DFT results

| Compound | Case | Functional | Remark | Result |
|---|---|---|---|---|
| hydroxylated α-Al2O3(0001), with 15.3 bridging OH per nm² | band of the bend of OH bonded to two Al (2 modes per cell) at the reacting site before the step O-H* + O-Hf(OH)3* → (O)2Hf(OH)2* + H2O (earlier: HfCl4 binds at O-H and loses Cl as HCl, then H2O replaces the grafted group's Cl with OH, releasing HCl (three times)), 1.4 nm² cell | rev-vdW-DF2 | not checked against measurements | infrared intensity (per cell, field normal to the surface) 24 km/mol |
| (0001) surface of β-Si₃N₄ bearing 6.0 NH₂ and 6.0 NH per square nanometer | band of the rock of NH2 bonded to two Si (one mode per cell) at the reacting site before the step N-MoCl4* + NH3 → N-MoCl3(NH2)* + HCl (earlier: MoCl5 binds at N-H and loses Cl as HCl; one surface proton had also moved), simulation cell of 1.5 nm² | DFT (PBEsol) | not checked against measurements; less sure, as it couples to atoms that were held | infrared intensity (per cell, field normal to the surface) 5.2 km/mol |
| α-cristobalite SiO2(101) with 4.9 single silanols per nm² | band of the O-H stretch of weakly hydrogen-bonded OH bonded to Si (one mode per cell) at the reacting site before the step O-HfCl3* + iPrOH → O-HfCl2(OiPr)* + HCl (earlier: HfCl4 binds at O-H and loses Cl as HCl), 1.6 nm² cell | rev-vdW-DF2 | not checked against measurements | infrared intensity (per cell, field normal to the surface) 1.9 km/mol |
| otherwise H-covered Si(110) | band of the Si-H stretch of SiH bonded to Si (one mode per cell) at the reacting site after the step SiH2CH3* → SiH* + CH4(g) (at two bonded surface atoms (Si-SiH2CH3 and Si-H)), 1.3 nm² cell | r2SCAN+rVV10 | not checked against measurements; the product may have lower forms | infrared intensity (per cell, field normal to the surface) 7.5 km/mol |
| bare Ru(0001) | band of the bend of CH bonded to two C and Ru (mixed with the C-C stretch of CH bonded to two C and Ru; the highest in wavenumber of 7 such; 2 modes per cell) at the reacting site after the step RuCp2 → Ru(C5H5)* + C5H5*, 1.0 nm² cell | rev-vdW-DF2 | not checked against measurements; the product may have lower forms | infrared intensity (per cell, field normal to the surface) 0.0 km/mol |
| amorphous InGaZnO₄ slab bearing 6.9 OH per square nanometer of surface | band of the bend of OH bonded to two Zn (mixed with the bend of OH bonded to Ga; the higher in wavenumber of 2 such; one mode per cell) at the reacting site before the step O-SiH3* + H2O → O-SiH2(OH)* + H2 (earlier: SiH3(NiPr2) binds at O-H and loses NiPr2 as HNiPr2), simulation cell of 1.2 nm² | DFT (PBEsol) | not checked against measurements; one small patch, and a learned potential made the glass; rough, from few k-points | infrared intensity (per cell, summed over both in-plane directions) 400 km/mol |
| pristine Mo(110) | band of the rock of CH2 bonded to C and Zn (one mode per cell) at the reacting site after the step ZnEt2 → ZnEt* + Et*, simulation cell of 1.1 nm² | rev-vdW-DF2 | not checked against measurements; the product may have lower forms | infrared intensity (per cell, field normal to the surface) 1.0 km/mol |
| GaN(101̄0), clean surface | band of the Ga-N stretch of N bonded to two C and Ga (mixed with the antisymmetric Ga-N stretch of N bonded to three Ga and Si; one mode per cell) at the reacting site after the step SiMe3(NMe2) → SiMe3* + NMe2*, simulation cell of 1.0 nm² | DFT (PBEsol) | not checked against measurements; the product may have lower forms; rough, from few k-points | infrared intensity (per cell, summed over both in-plane directions) 110 km/mol |
| bare (0001) surface of hexagonal La₂O₃ | band of the symmetric C-H stretch of CH3 bonded to Si (3 modes per cell) at the reacting site after the step SiMe3(NMe2) → SiMe3* + NMe2*, simulation cell of 1.2 nm² | DFT (PBEsol) | not checked against measurements; the product may have lower forms; rough, from few k-points | infrared intensity (per cell, summed over both in-plane directions) 19 km/mol |
| AlN(101̄0) with all Al on-top sites singly occupied by NH₂ and all N on-top sites by H | band of the antisymmetric Al-N stretch of NH bonded to three Al (one mode per cell) at the reacting site after the step N-H* + HfCl4 → N-HfCl3* + HCl, simulation cell of 0.9 nm² | r2SCAN+rVV10 | not checked against measurements; noisy force constants; the product may have lower forms; less sure, as it couples to atoms that were held | infrared intensity (per cell, field normal to the surface) 0.0 km/mol |
| pristine Ir(111) | band of the in-plane vibration of H bonded to three Ir (the higher in wavenumber of 2 such; one mode per cell) at the reacting site before the step OMe* + H* → MeOH (earlier: MeOH dissociates at a bond to H), simulation cell of 1.0 nm² | r2SCAN+rVV10 | not checked against measurements | infrared intensity (per cell, field normal to the surface) 0.0 km/mol |
| clean 2×1-reconstructed Si₀.₂₅Ge₀.₇₅(001) surface | band of the antisymmetric Si-H stretch of SiH3 bonded to Si (one mode per cell) at the reacting site after the step SiH4(g) → SiH3* + H* (at the two atoms of one dimer (bare Si and bare Si)), simulation cell of 2.5 nm² | rev-vdW-DF2 | not checked against measurements; the product may have lower forms | infrared intensity (per cell, field normal to the surface) 0.4 km/mol |